Simulation summary

Calculations on β-thorium orthosilicate with r²SCAN yield a crystallographic density D$_x$ of 7.21 g/cm3, a signed distance to the hull of all other phases (positive above) of 13 meV atom⁻¹ and a cohesive energy E$_c$ of 7.28 eV/atom. Measurements on ThSiO4 (P21/c) find a density of 7.18 g/cm³ (huttonite, synthetic, X-ray density).